DFT results

r2SCAN run on HfNi14Ga (space group P4/mmm) finished: states at Fermi level with spin-orbit coupling = 1.08 per eV per atom
r2SCAN+rVV10 run on Ba2PdBi2 (space group C2/m) finished: states at Fermi level with spin-orbit coupling = 0.51 per eV per atom
r2SCAN run on LaHfPd2 (space group P4/mmm) finished: states at Fermi level with spin-orbit coupling = 0.72 per eV per atom
r2SCAN run on Hf2ZrFeCu2Al3 (space group Amm2) finished: states at Fermi level with spin-orbit coupling = 0.69 per eV per atom, cohesive energy with spin-orbit coupling = 4.93 eV/atom
r2SCAN run on ZrTaW (space group Imma) finished: states at Fermi level with spin-orbit coupling = 1.04 per eV per atom, cohesive energy with spin-orbit coupling = 6.96 eV/atom
r2SCAN+rVV10 run on Y4GeBi2 (space group I-42d) finished: states at Fermi level with spin-orbit coupling = 0.36 per eV per atom
r2SCAN run on Cu2PtGa (space group F-43m) finished: states at Fermi level with spin-orbit coupling = 0.32 per eV per atom
r2SCAN run on TiAuZn (space group P-62m) finished: states at Fermi level with spin-orbit coupling = 0.34 per eV per atom
r2SCAN run on Y2HfAlN (space group P4/mmm) finished: states at Fermi level with spin-orbit coupling = 0.68 per eV per atom, cohesive energy with spin-orbit coupling = 5.45 eV/atom
r2SCAN run on Nb6MoIr (space group Amm2) finished: states at Fermi level with spin-orbit coupling = 0.51 per eV per atom
r2SCAN run on TaW2MoB4 (space group Pmm2) finished: states at Fermi level with spin-orbit coupling = 0.33 per eV per atom
r2SCAN run on CaIrGa4 (space group Cmcm) finished: states at Fermi level with spin-orbit coupling = 0.36 per eV per atom
r2SCAN run on Mg2Au3Al5 (space group Cmc2_1) finished: states at Fermi level with spin-orbit coupling = 0.25 per eV per atom
r2SCAN run on Sc4Ir7Ga6 (space group Im-3m) finished: states at Fermi level with spin-orbit coupling = 0.43 per eV per atom
r2SCAN run on U2RhSi3 (space group P6/mmm) finished: states at Fermi level with spin-orbit coupling = 0.86 per eV per atom
r2SCAN run on CaAuZnGe2 (space group I-4m2) finished: states at Fermi level with spin-orbit coupling = 0.21 per eV per atom
r2SCAN run on LaPt2SnSb (space group P4/nmm) finished: states at Fermi level with spin-orbit coupling = 0.38 per eV per atom
r2SCAN run on PtAg5 (space group Cmmm) finished: states at Fermi level with spin-orbit coupling = 0.25 per eV per atom
r2SCAN run on La12Co6Sb (space group Im-3) finished: states at Fermi level with spin-orbit coupling = 0.64 per eV per atom
r2SCAN run on FeIr3 (space group Pmmn) finished: states at Fermi level with spin-orbit coupling = 0.73 per eV per atom, cohesive energy with spin-orbit coupling = 6.01 eV/atom
r2SCAN run on Ta2MnRh9 (space group P4/mmm) finished: states at Fermi level with spin-orbit coupling = 0.70 per eV per atom, cohesive energy with spin-orbit coupling = 5.97 eV/atom
r2SCAN+rVV10 run on La6SbTe3S2 (space group C2/m) finished: states at Fermi level with spin-orbit coupling = 0.48 per eV per atom
r2SCAN run on TaRh5Ga4 (space group P4/mmm) finished: states at Fermi level with spin-orbit coupling = 0.33 per eV per atom
r2SCAN run on Ca3Ce2PaN6 (space group C2/m) finished: states at Fermi level with spin-orbit coupling = 0.55 per eV per atom